Compound & Space group & System & Theory & Result \\
\hline
cubic HfAuMg2 & F-43m & - & vdW-DF3-opt2 & lowest q = 0 optical phonon frequency ν_opt (minus sign if imaginary) 86.84 cm⁻¹ \\
tetragonal Li2TlSbO4 & I-42m & - & r2SCAN+D4 & lowest q = 0 optical phonon frequency ν_opt (minus sign if imaginary) 73.99 cm⁻¹; average ε_∞ 4.316; long-wavelength index of refraction (isotropic average) 2.078; n_e − n_o -0.039 \\
orthorhombic MoPd5 & Cmmm & - & HSE06 & lowest q = 0 optical phonon frequency ν_opt (minus sign if imaginary) 108.1 cm⁻¹ \\
tetragonal LaRu2SiAs & I4mm & P = 2 GPa & HSE06 & lowest q = 0 optical phonon frequency ν_opt (minus sign if imaginary) 125.4 cm⁻¹ \\
rhombohedral Mg2Pb2SnS5 & R3m & P = 3 GPa & PBEsol & lowest q = 0 optical phonon frequency ν_opt (minus sign if imaginary) 41.56 cm⁻¹ \\
InGa3AsSb3 & Cm & at 1.5 GPa & PBEsol & lowest q = 0 optical phonon frequency ν_opt (minus sign if imaginary) 38.16 cm⁻¹ \\
rhombohedral ordered Mg0.5Hg0.5S & R-3m & P = 4 GPa & PBEsol & lowest q = 0 optical phonon frequency ν_opt (minus sign if imaginary) 76.40 cm⁻¹ \\
monoclinic ordered Hf0.5Zr0.5S1.5Se0.5 & Pm & +1% strain applied along the [001] axis & rVV10 & lowest q = 0 optical phonon frequency ν_opt (minus sign if imaginary) 57.59 cm⁻¹ \\
tetragonal ZrGaCd2 & I4/mmm & - & PET-OMAD-S (machine-learned potential) & lowest q = 0 optical phonon frequency ν_opt (minus sign if imaginary) 60.31 cm⁻¹ \\
tetragonal Nb2TiCN2 & I4/mmm & - & PET-OMat-S (machine-learned potential) & lowest q = 0 optical phonon frequency ν_opt (minus sign if imaginary) 135.1 cm⁻¹ \\
hexagonal NaAgS & P63/mmc & - & vdW-DF3-opt2 & lowest q = 0 optical phonon frequency ν_opt (minus sign if imaginary) 32.74 cm⁻¹ \\
tetragonal Cs2TeCl4I2 & I4/mmm & P = 1.5 GPa & r²SCAN & lowest q = 0 optical phonon frequency ν_opt (minus sign if imaginary) 24.37 cm⁻¹; average ε_∞ 4.364; long-wavelength index of refraction (isotropic average) 2.089; n_e − n_o 0.385 \\
M'-type yttrium tantalate & - & +2% biaxial strain parallel to (100) & r²SCAN & lowest q = 0 optical phonon frequency ν_opt (minus sign if imaginary) 100.5 cm⁻¹; average ε_∞ 4.263; long-wavelength index of refraction (isotropic average) 2.065 \\
rhombohedral ordered Cd0.2Hg0.6Zn0.2Te & R3m & - & r²SCAN & lowest q = 0 optical phonon frequency ν_opt (minus sign if imaginary) 16.78 cm⁻¹; directionally averaged lattice thermal conductivity κ_L at 300 K 1.044 W/(m·K); κ_lat ⊥ c at 300 K 1.224 W/(m·K); isotropic average of the lattice thermal conductivity tensor at 300 K in the absence of isotopic disorder 1.049 W/(m·K) \\
tetragonal Zr2NiIn & P4/mmm & - & HSE06 & lowest q = 0 optical phonon frequency ν_opt (minus sign if imaginary) 89.85 cm⁻¹ \\
tetragonal Ta5Fe & P4/mmm & -1.2% biaxial strain parallel to (100) & EAM (force field) & lowest q = 0 optical phonon frequency ν_opt (minus sign if imaginary) 62.97 cm⁻¹ \\
trigonal Co2ZnGe2 & P-3m1 & - & HSE06 & lowest q = 0 optical phonon frequency ν_opt (minus sign if imaginary) 140.5 cm⁻¹ \\
monoclinic BaMg4O5 & C2/m & - & rigid-ion Morse (force field) & lowest q = 0 optical phonon frequency ν_opt (minus sign if imaginary) 99.90 cm⁻¹ \\
tetragonal Ca4GeTe5 & I4/mmm & - & PBEsol & lowest q = 0 optical phonon frequency ν_opt (minus sign if imaginary) -101.5 cm⁻¹ \\
rhombohedral ordered Cs1.5Na1.5P & R-3m & - & PET-OMat-S (machine-learned potential) & lowest q = 0 optical phonon frequency ν_opt (minus sign if imaginary) 17.27 cm⁻¹ \\
rhombohedral AlSiTe & R-3m & strained +4.5% in shear between [1-100] and [0001] & rev-vdW-DF2 & lowest q = 0 optical phonon frequency ν_opt (minus sign if imaginary) 41.94 cm⁻¹; directionally averaged lattice thermal conductivity κ_L at 300 K 17.43 W/(m·K); κ_lat ⊥ c at 300 K 24.64 W/(m·K); κ_ph ∥ c at 300 K 3.000 W/(m·K); isotropic average of the lattice thermal conductivity tensor at 300 K in the absence of isotopic disorder 19.32 W/(m·K) \\
monoclinic Sn3Se4 & C2/m & - & PET-OMAD-S (machine-learned potential) & lowest q = 0 optical phonon frequency ν_opt (minus sign if imaginary) 54.69 cm⁻¹ \\
Nb2WMo & Fm-3m & - & HSE06 & lowest q = 0 optical phonon frequency ν_opt (minus sign if imaginary) 184.7 cm⁻¹ \\
trigonal MgCdHg4Te6 & P3m1 & - & SevenNet-0 (machine-learned potential) & lowest q = 0 optical phonon frequency ν_opt (minus sign if imaginary) 14.08 cm⁻¹ \\
orthorhombic MnAu5 & Cmmm & - & HSE06 & lowest q = 0 optical phonon frequency ν_opt (minus sign if imaginary) 62.64 cm⁻¹ \\
hexagonal ZrAgZn & P-6m2 & - & SevenNet-0 (machine-learned potential) & lowest q = 0 optical phonon frequency ν_opt (minus sign if imaginary) 62.22 cm⁻¹ \\
rhombohedral BeCdZn2Te4 & R3m & - & PBEsol & lowest q = 0 optical phonon frequency ν_opt (minus sign if imaginary) 27.85 cm⁻¹ \\
ZrNbSi2 & P21/m & - & HSE06 & lowest q = 0 optical phonon frequency ν_opt (minus sign if imaginary) 141.1 cm⁻¹ \\
15R-silicon carbide & - & +1.6% (11-20) biaxial strain, out-of-plane dimension fixed & PBEsol & lowest q = 0 optical phonon frequency ν_opt (minus sign if imaginary) 159.8 cm⁻¹ \\
Ag2B2SeTe3 & C2 & -1.5% biaxial strain in the (001) plane & PBEsol & lowest q = 0 optical phonon frequency ν_opt (minus sign if imaginary) 31.19 cm⁻¹ \\
monoclinic YInGaAlP4 & Pm & - & PBEsol & lowest q = 0 optical phonon frequency ν_opt (minus sign if imaginary) 32.10 cm⁻¹ \\
MnPt2 & Immm & on the lattice of VPt2 & r²SCAN & lowest q = 0 optical phonon frequency ν_opt (minus sign if imaginary) 95.41 cm⁻¹ \\